First-principles data

Crystal; Space group; Case; Functional; Remark; Result
Ta6C3N; R3; (10-10) surface plane, Ta6C3N termination above Ta6C3N; DFT (r2SCAN); -; "average surface formation energy 3.46 J/m^2; mean direction-averaged surface stress (tensile positive) 0.4 N/m"
NdBa2SbO6; R-3; antimony-site tungsten; r²SCAN with HSE06 band edges; further charges may be stable; emission bandwidth at 300 K for hole capture by a center of charge 0 0.67 eV
ErMn2Si2; I4/mmm; (103) surface, ending in Mn over Si; DFT (r2SCAN); 4f moments left out; magnetization integrated within the sphere around each topmost Mn atom 3.53 Bohr magnetons
ZnSn(Sb1−xPx)2 (x = 0.896); I-42d; configurationally random alloy; hybrid DFT (HSE06); -; calculated energy gap 1.45 eV
cubic double perovskite TaScBa2O6; -; neutral tantalum monovacancy, Ta-rich; DFT (r2SCAN); -; E_form 17.20 eV
diamond-cubic Ge; -; magnesium at a substitutional site, under the most favorable growth conditions for the defect; r²SCAN with HSE06 band edges; further charges may be stable; formation energy with the Fermi level at midgap 1.79 eV
ZnLaB5O10; P21/c; (10-2) surface plane, LaO termination above BO, from the bulk band edges; DFT (r2SCAN); -; EA 0.43 eV
NbRbO3; P4mm; oxygen-site fluorine, Wyckoff site 2c, atomic coordinates 0.5, 0, 0.6; hybrid DFT (HSE06); -; "(+/0) donor level above the valence band 3.05 eV; (+/0) donor level below the conduction band 0.01 eV"